Simulation summary

When PdAgAl2 in P4/mmm is calculated with r²SCAN, the lightness (L*) is 80, the CIELAB a* is -1, the yellowness (b*) is 0.00 and the chroma (C*ab) is 1.

When RhPt8Al2 in C2/m is calculated with r²SCAN, the lightness (L*) is 85, the CIELAB a* is 0.00, the yellowness (b*) is 3 and the chroma (C*ab) is 3.

We ran r²SCAN on FeNiIr2 in I4/mmm and found that its lightness (L*) is 88, its CIELAB a* is -1, its yellowness (b*) is 1 and its chroma (C*ab) is 1.

We ran r²SCAN on ScZn11Ga in C2/m and found that its lightness (L*) is 86, its CIELAB a* is -1, its yellowness (b*) is -1 and its chroma (C*ab) is 2.

When BaPd2Pt in R-3m is calculated with r²SCAN, the lightness (L*) is 78, the CIELAB a* is -2, the yellowness (b*) is 2 and the chroma (C*ab) is 3.

When SrNiRhCu in R3m is calculated with r²SCAN, the lightness (L*) is 80, the CIELAB a* is -2, the yellowness (b*) is 4 and the chroma (C*ab) is 4.

When Sc2ZrGa3 in Cmmm is calculated with r²SCAN, the lightness (L*) is 81, the CIELAB a* is -1, the yellowness (b*) is 4 and the chroma (C*ab) is 4.

We ran r²SCAN on Hf2S in P-3m1 and found that its lightness (L*) is 76, its CIELAB a* is -5, its yellowness (b*) is -1 and its chroma (C*ab) is 5.

We ran r²SCAN+rVV10 on Y6Sn2AsTe3 in C2/m and found that its lightness (L*) is 66, its CIELAB a* is 1, its yellowness (b*) is 2 and its chroma (C*ab) is 2.

When Ti6PtSb2 in P-62m is calculated with r²SCAN, the lightness (L*) is 77, the CIELAB a* is 4, the yellowness (b*) is 3 and the chroma (C*ab) is 5.

When In2Ga6Al in Cmmm is calculated with r²SCAN, the lightness (L*) is 94, the CIELAB a* is 0.00, the yellowness (b*) is 0.00 and the chroma (C*ab) is 0.00.

We ran r²SCAN+rVV10 on CdBi2 in C2/m and found that its lightness (L*) is 90, its CIELAB a* is 1, its yellowness (b*) is 1 and its chroma (C*ab) is 1.

When Ca3GaSn12 in P4/mmm is calculated with r²SCAN, the lightness (L*) is 93, the CIELAB a* is 0.00, the yellowness (b*) is 2 and the chroma (C*ab) is 2.

When Sc8Ni2Ir in C2/m is calculated with r²SCAN, the lightness (L*) is 74, the CIELAB a* is 2, the yellowness (b*) is 0.00 and the chroma (C*ab) is 2.

When Sr2Pd3ZnAs4 in P-4m2 is calculated with r²SCAN, the lightness (L*) is 66, the CIELAB a* is 10, the yellowness (b*) is 9 and the chroma (C*ab) is 13.

We ran r²SCAN on Sc4Ni2IrCu in R-3m and found that its lightness (L*) is 69, its CIELAB a* is 6, its yellowness (b*) is 4 and its chroma (C*ab) is 7.